DFT results

Within HSE06 on r2SCAN geometries, a Zn atom (bonded to 4 O; 3.56 Å from the defect) at interstitial H (charge -1; as a hydroxyl; nearest metals Ga at 2.5 Å, Zn at 2.7 Å, In at 3.0 Å, In at 3.2 Å and Zn at 3.6 Å) in amorphous InGaZnO4 (remark: such values missed their lab check; a learned potential made the glass; metals trap two of the electrons, and in HSE06 such forms are almost never as stable as charge +1; includes a lasting rearrangement of the glass) is found to have an electric quadrupole interaction constant C_Q(⁶⁷Zn) of 36.6 MHz.